the gas-phase reaction Nb((CH3)3CN)(N(CH3)2)3 → Nb((CH3)3CN)(CH3NCH2)(N(CH3)2) + HN(CH3)2 was studied in ωB97M-V//PBE0-D3(BJ) (remark: not checked against measurements), where its reaction enthalpy at 298 K equals 227.3 kJ/mol.
Within LAK on r2SCAN geometries, an O atom (bonded to 4 Zn at 1.92 to 2.06 Å) (the lower in coupling of 2 such) in amorphous In-Zn oxide (In:Zn = 1:5) (defect-free, quenched sample 1) (remark: such values missed their lab check; a learned potential made the glass) is found to have a quadrupole coupling C_Q of ¹⁷O of -1.92 MHz.
the Ba–Os pair (neutral atoms, isolated) (lowest-energy electronic solution found, classical scattering integral over the repulsive part of the pair potential, energy as ECM) was studied in scalar-relativistic r2SCAN (remark: not checked against measurements), where its momentum-transfer cross section (at 100 eV) equals 5.52 Å², its momentum-transfer cross section (at 300 eV) equals 3.76 Å², its momentum-transfer cross section (at 1000 eV) equals 2.22 Å² and its momentum-transfer cross section (at 3000 eV) equals 1.25 Å².
the dissociative (e,2e) reaction of gas-phase SiH3(NC4H8) leading to neutral SiH3 and structurally rearranged NC4H8⁺ (ligand: pyrrolidino) was studied in CCSD(T)//ωB97X-D3(BJ) (remark: not checked against measurements), where its thermochemical threshold energy at 0 K equals 9.02 eV.
Within optB88-vdW//rev-vdW-DF2, the reaction Mo(CH2CHCH2)(CO)2* → Mo(CH2CHCH2)(CO)* + CO* on Mo(110) (remark: this method puts whole depositions too far uphill) is found to have a reaction energy (each species adsorbed separately) of 0.02 eV.
Within HSE06 on r2SCAN geometries, an O atom (bonded to 3 In; 3.76 Å from the defect) at interstitial H (charge -1; as a hydroxyl; nearest metals In at 2.2 Å, In at 2.4 Å, In at 2.5 Å, In at 3.0 Å and In at 3.4 Å) in amorphous In2O3 (remark: such values missed their lab check; a learned potential made the glass; it may ionize in a larger cell; metals trap two of the electrons, and in HSE06 such forms are almost never as stable as charge +1) is found to have a quadrupole coupling C_Q of ¹⁷O of 4.79 MHz.
a Si vacancy near the interface of SiO2 on 4H-SiC(11-20) (distance to interface 2: 2.2 Å, within 4H-SiC, site coordination: 4 C) was studied in HISS (remark: one site in one model; one charge is only metastable; the defect moves or rebonds away from this site; includes a wider rearrangement of the stack; the same calculation in HSE06 missed its lab check), where its transition level above valence band of 4H-SiC (-1/-2) equals 3.71 eV.
Within r2SCAN-D4//ωB97X-D3(BJ), the gas-phase dissociation AlMe2(Me-amd) → AlMe(Me-amd) + CH3 (Me-amd: N,N'-dimethylacetamidinato) (remark: not checked against measurements) is found to have a bond dissociation energy at 0 K of 3.35 eV.
gaseous MoO(acac)2 (name: bis(acetylacetonato)oxomolybdenum) was studied in binary-encounter-Bethe (BEB) theory on Hartree-Fock orbitals with an ωB97M-V threshold (remark: not checked against measurements; its ionization threshold is unsure; Hartree-Fock's electronic state may differ from DFT's), where its total electron-impact ionization cross section at 8 eV equals 0.483 Å², its total electron-impact ionization cross section at 10 eV equals 1.11 Å², its total electron-impact ionization cross section at 12 eV equals 2.08 Å², its total electron-impact ionization cross section at 15 eV equals 4.18 Å², its total electron-impact ionization cross section at 20 eV equals 10.4 Å² and its total electron-impact ionization cross section at 30 eV equals 20.7 Å².
the gas-phase dissociative electron attachment e⁻ + AlH2(NEt2) → AlH2⁻ + NEt2 was studied in r2SCAN-D4//ωB97X-D3(BJ) (remark: not checked against measurements), where its thermochemical threshold energy at 0 K equals 2.77 eV.
the Co–Bi pair (neutral atoms, isolated) (lowest electronic state found, unrestricted calculation) was studied in scalar-relativistic PBE0 (remark: unlike r2SCAN's), where its net number of unpaired spins (1 Å apart) equals 0.00, its net number of unpaired spins (1.4 Å apart) equals 4 and its net number of unpaired spins (1.6 Å apart) equals 2.
An I atom (bonded to Si) of intact adsorbed SiH2I2 on adsorbate-free CoSi2(111) cut to expose an intact Si-Co-Si sandwich layer (θ = 0.91 nm⁻²) was studied in PBEsol ΔSCF on r2SCAN+rVV10 geometries (remark: not checked against measurements; at best metastable, as a reacted form is lower), where its core-level I 3d5/2 binding-energy shift (relative to I bonded to Si in gaseous SiH2I2, after adding the adsorbate-free surface's work function) equals -1.12 eV.
Within B3LYP-D4/C-PCM with no outer waters, the monocation [Zn(H2NSO3)(H2O)5]⁺ in water solution (octahedral, singlet, ligand bound by 1 amide N; ligand, in any protonation state: sulfamate) is found to have a bond length from Zn to the ligand's amide N of 2.209 Å, a shortest bond length from Zn to water of 2.124 Å and a longest bond length from Zn to water of 2.143 Å.
the aluminum monovacancy on the mixed aluminum–ruthenium termination of Os2Al3-type Ru2Al3(103) (lowest-energy termination, no surface reconstruction) was studied in DFT (PBEsol) (remark: not checked against measurements; uses lower magnetic states in which it wasn't relaxed), where its effective formation energy (against the bulk, stoichiometric crystal at 300 °C) equals 0.89 eV.
InAs:C (F-43m, [C] = 1.1×10²¹ cm⁻³, 6.25% of the As sublattice) (ordered neutral dopants, r2SCAN+rVV10 lattice parameters of the pristine host, spin-orbit coupling neglected) was studied in LAK on r2SCAN geometries (remark: the same calculation in HSE06 missed its lab check), where its rise of the absorption edge (undoped host with as many holes in rigid bands) equals 0.534 eV, its optical effective mass (undoped host with as many holes in rigid bands) equals 0.516 m_e and its unscreened plasma energy (undoped host with as many holes in rigid bands) equals 1.72 eV.
the gas-phase dissociative electron attachment e⁻ + nHexNH2 → CH3CH2CH2CH2CH2⁻ + CH2NH2 (parent molecule: hexylamine) was studied in CCSD(T)//ωB97X-D3(BJ) (remark: not checked against measurements), where its thermochemical threshold energy at 0 K equals 3.47 eV.